Calculated properties

Formula	System	Functional	Remark	Initial-state Zn 1s core-level shift (CLS) from the mean Zn binding energy in the defect-free film [eV]	Defect-induced initial-state shift in the Zn 1s binding energy of the same atom [eV]
amorphous In-Ga-Zn oxide (In:Ga:Zn = 1:3:6)	Zn atom (neighbours O at 1.91, 1.95 and 2.08 Å; H at 1.71 Å; nearest metal Zn at 2.58 Å; 1.71 Å from the defect) at an O vacancy holding two H (charge 0; as two H on metals; the missing O was bonded to 4 Zn; nearest metals Zn at 1.8 Å, Zn at 2.1 Å, Zn at 2.4 Å, Zn at 2.8 Å and Ga at 3.4 Å)	r2SCAN	not checked against measurements; a learned potential made the glass; with the core hole its sign may differ	0.42	0.16